Calculated properties

PBEsol predicts that orthorhombic ordered Ge0.125Si0.875 (space group Cmm2, orthorhombic) has an E_f of 0.11 eV/atom. SOGGA gives tetragonal AgLiIn2Se4 (space group I-4, tetragonal) an E_f of -0.56 eV/atom. RPA@r2SCAN predicts that HfSi (space group Cmcm) has an E_f of -0.74 eV/atom. Experimentally, HfSi (Pnma) has a formation enthalpy of -34 kcal/mol (298 K, listed as formation energy). HSE06 predicts that rhombohedral CuInSi2O6 (space group R32, rhombohedral) has an E_f of -1.86 eV/atom. PBEsol predicts that tetragonal CaAgCuSi2 (space group I-4m2, tetragonal) has an E_f of -0.37 eV/atom. HSE06 gives rhombohedral Ga3Al2P4Sb (space group R3m, rhombohedral) an E_f of -0.50 eV/atom. r2SCAN+SOC predicts that LiZn2GaCd (space group I-4m2) has an E_f of 0.02 eV/atom. r2SCAN+SOC gives tetragonal ZrAgGa2 (space group P4/mmm, tetragonal) an E_f of -0.41 eV/atom.